Computed values

Within PET-OMat-S+D3(BJ) (machine-learned potential), Zn3BeS2TeSe (Amm2, no. 38) is found to have a shear modulus (VRH average) of 33.25 GPa, a Young's modulus (Voigt–Reuss–Hill average) of 85.70 GPa, a highest Γ-point phonon frequency of the simulation cell of 512.3 1/cm, a formation energy referenced to the Amm2 phases of BeZn3S2Se2 and BeZn3S2Te2 of -12.83 meV/atom, a Poisson's ratio (Hill) of 0.289 and a longitudinal sound speed in the polycrystalline material of 4.849 km/s.

Pb4SnSe4Te (R3m, no. 160) was studied in DFT (LDA), where its shear modulus (VRH average) equals 33.61 GPa, its Young's modulus (Voigt–Reuss–Hill average) equals 84.05 GPa, its single-crystal elastic constant C11 equals 99.83 GPa, its single-crystal elastic constant C12 equals 27.12 GPa, its single-crystal elastic constant C13 equals 42.65 GPa and its single-crystal elastic constant C33 equals 80.59 GPa.

Within DFT-PBEsol, Zn2Cd2STe3 (Amm2, no. 38) is found to have a shear modulus (VRH average) of 18.83 GPa, a Young's modulus (Voigt–Reuss–Hill average) of 50.10 GPa, a Poisson's ratio (Hill) of 0.331, a longitudinal sound speed in the polycrystalline material of 3.640 km/s, a S-wave velocity of the polycrystalline material of 1.831 km/s and a θD^el of 200.2 K.

ScWO4 (Cmmm) was studied in DFT-r2SCAN, where its shear modulus (VRH average) equals 93.66 GPa, its Young's modulus (Voigt–Reuss–Hill average) equals 246.2 GPa, its Poisson's ratio (Hill) equals 0.314, its longitudinal sound speed in the polycrystalline material equals 7.032 km/s, its S-wave velocity of the polycrystalline material equals 3.658 km/s and its θD^el equals 538.7 K.

Cs2RbAs (Fm-3m, no. 225) was studied in AM05, where its shear modulus (VRH average) equals 3.35 GPa, its Young's modulus (Voigt–Reuss–Hill average) equals 9.08 GPa, its single-crystal elastic constant C11 equals 10.99 GPa, its single-crystal elastic constant C12 equals 10.26 GPa and its single-crystal elastic constant C44 equals 9.46 GPa.

Zr3GaSc2N6 (C2/m, no. 12) was studied in MACE-MPA-0 (machine-learned potential), where its shear modulus (VRH average) equals 131.1 GPa, its Young's modulus (Voigt–Reuss–Hill average) equals 327.0 GPa, its highest Γ-point phonon frequency of the simulation cell equals 504.5 1/cm, its formation energy referenced to the P4/mmm phases of ScZrN2 and GaZrN2 equals 15.66 meV/atom, its Poisson's ratio (Hill) equals 0.247 and its longitudinal sound speed in the polycrystalline material equals 7.956 km/s.

Measurements on Mg2GeO4 (spinel, Fd-3m) find a shear modulus of 110 GPa (single crystal, 298 K). Mg2GeO4 (I-42d, no. 122) was studied in rigid-ion Morse (force field), where its shear modulus (VRH average) equals 31.61 GPa, its Young's modulus (Voigt–Reuss–Hill average) equals 86.09 GPa, its single-crystal elastic constant C11 equals 118.1 GPa, its single-crystal elastic constant C12 equals 80.79 GPa, its single-crystal elastic constant C13 equals 110.3 GPa and its single-crystal elastic constant C33 equals 160.8 GPa.

SrPb2S3 (P-3m1, no. 164) was studied in MACE-MPA-0 (machine-learned potential), where its shear modulus (VRH average) equals 27.01 GPa, its Young's modulus (Voigt–Reuss–Hill average) equals 68.40 GPa, its single-crystal elastic constant C11 equals 84.09 GPa, its single-crystal elastic constant C12 equals 27.75 GPa, its single-crystal elastic constant C13 equals 35.86 GPa and its single-crystal elastic constant C33 equals 71.94 GPa.

AlMnMo (I4mm, no. 107) was studied in MACE-MPA-0 (machine-learned potential), where its shear modulus (VRH average) equals 80.45 GPa, its Young's modulus (Voigt–Reuss–Hill average) equals 212.2 GPa, its single-crystal elastic constant C11 equals 285.1 GPa, its single-crystal elastic constant C12 equals 150.5 GPa, its single-crystal elastic constant C13 equals 155.8 GPa and its single-crystal elastic constant C33 equals 262.0 GPa.

LiPbP (P4/nmm) was studied in PET-OMAD-S+D3(BJ) (machine-learned potential), where its shear modulus (VRH average) equals 14.82 GPa, its Young's modulus (Voigt–Reuss–Hill average) equals 40.77 GPa, its single-crystal elastic constant C11 equals 87.94 GPa, its single-crystal elastic constant C12 equals 40.53 GPa, its single-crystal elastic constant C13 equals 36.60 GPa and its single-crystal elastic constant C33 equals 89.55 GPa.

Within SevenNet-0+D3(BJ) (machine-learned potential), BaHfN2 (I-42d) is found to have a shear modulus (VRH average) of 22.45 GPa, a Young's modulus (Voigt–Reuss–Hill average) of 61.33 GPa, a single-crystal elastic constant C11 of 156.6 GPa, a single-crystal elastic constant C12 of 72.21 GPa, a single-crystal elastic constant C13 of 76.69 GPa and a single-crystal elastic constant C33 of 65.34 GPa.

Within SevenNet-l3i5+D3(BJ) (machine-learned potential), Be3CdS3Se (Pmm2, no. 25) is found to have a shear modulus (VRH average) of 33.22 GPa, a Young's modulus (Voigt–Reuss–Hill average) of 87.65 GPa, a Poisson's ratio (Hill) of 0.319, a longitudinal sound speed in the polycrystalline material of 5.712 km/s, a S-wave velocity of the polycrystalline material of 2.943 km/s and a θD^el of 381.4 K.

Cd4Mg2S5Se (Pmm2, no. 25) was studied in MACE-MPA-0 (machine-learned potential), where its shear modulus (VRH average) equals 32.82 GPa, its Young's modulus (Voigt–Reuss–Hill average) equals 85.07 GPa, its Poisson's ratio (Hill) equals 0.296, its longitudinal sound speed in the polycrystalline material equals 4.762 km/s, its S-wave velocity of the polycrystalline material equals 2.563 km/s and its θD^el equals 311.6 K.

Bi4Pd4Zr3 (I-42m, no. 121) was studied in PET-OMAD-S (machine-learned potential), where its shear modulus (VRH average) equals 30.82 GPa, its Young's modulus (Voigt–Reuss–Hill average) equals 83.06 GPa, its single-crystal elastic constant C11 equals 126.4 GPa, its single-crystal elastic constant C12 equals 74.36 GPa, its single-crystal elastic constant C13 equals 73.06 GPa and its single-crystal elastic constant C33 equals 123.3 GPa.

Ru2HfP2 (I4/mmm, no. 139) was studied in PET-MAD-S 1.6 (machine-learned potential), where its shear modulus (VRH average) equals 92.18 GPa, its Young's modulus (Voigt–Reuss–Hill average) equals 240.3 GPa, its single-crystal elastic constant C11 equals 321.6 GPa, its single-crystal elastic constant C12 equals 121.5 GPa, its single-crystal elastic constant C13 equals 145.5 GPa and its single-crystal elastic constant C33 equals 376.6 GPa.

SnAg2MgS4 (I-42m, no. 121) was studied in PET-OMAD-S (machine-learned potential), where its shear modulus (VRH average) equals 17.56 GPa, its Young's modulus (Voigt–Reuss–Hill average) equals 47.76 GPa, its single-crystal elastic constant C11 equals 69.65 GPa, its single-crystal elastic constant C12 equals 50.20 GPa, its single-crystal elastic constant C13 equals 49.73 GPa and its single-crystal elastic constant C33 equals 72.76 GPa.